Task: estimate the HSE06+D3 result for triclinic CdClI in #2 (ordered Cm structure with 58% unlike-atom pairs).
Answer: calculated energy gap 3.45 eV

Task: estimate the HSE06 result for tetragonal NbMoHf in #129.
Answer: calculated energy gap 0.00 eV

Q: What does GGA-PBEsol give for LaCo2P in Cmmm (spins ferromagnetic)?
A: The calculated energy gap is 0.00 eV.

Task: estimate the HSE06 result for BaBiPS4 in C2/m.
Answer: calculated energy gap 0.00 eV